Simulation summary

We ran DD-PBE0 on diffusion of the As interstitial or interstitialcy along the Σ19 (331)[1-10] symmetric tilt grain boundary in diamond-cubic Si (in the 0 charge state) (remark: not checked against measurements) and found that its energy of the segregated defect minus that of the same defect in bulk Si is -1.83 eV.